Computed values

La₅CuZn₄ (space group P4/mmm, No. 123) by r2SCAN => plasma frequency 4.16 eV, v_F,rms 4.27 ×10⁵ m/s, bulk resistivity × electron mean free path 15.0 ×10⁻¹⁶ Ω m², min. plasma freq. 3.68 eV, maximum plasma frequency 4.38 eV, resistivity–mean free path product along the best axis 13.5 ×10⁻¹⁶ Ω m²
Sr₂CaSnSe₄ (space group P2/m, No. 10) by r2SCAN+rVV10 => B_0 50 GPa
MgHf3Pd12 (space group P4/mmm) by r2SCAN => real part of the dielectric constant at a wavelength of 633 nm 27, Im(ε) at 633 nm 30
C₂H₇K₂NO₁₃V₂ (space group P1̄, No. 2) by HSE06 => calculated bandgap 4.19 eV
CoCu₁₄In (space group Amm2, No. 38) by r2SCAN => Co-3d N(E_F) per eV per Co atom 0.86, Cu-3d N(E_F) per eV per Cu atom 0.093, In-5s N(E_F) per eV per In atom 0.085, In-5p N(E_F) per eV per In atom 0.34
Rh₂CuZn (space group P4/mmm, No. 123) by r2SCAN => worst-axis ρ_0λ 7.83 ×10⁻¹⁶ Ω m², spin polarisation of the current 5 %
Ba₄LaCrTi₄O₁₅ (space group Cmmm, No. 65) by r2SCAN+U => m*_DOS (electrons) 3.7 m_0, effective DOS N_c (T = 300 K) 1.8e+20 cm⁻³, separation between the lowest conduction band and the next one of the same spin 0.00 eV, hole effective mass m_h* 10 m_0, valence-band density-of-states effective mass 16 m_0, effective density of states at the valence band edge at 300 K 1.6e+21 cm⁻³
YAuGeTe₃ (space group P2₁/m, No. 11) by r2SCAN+rVV10 => effective mass of electrons 0.28 m_0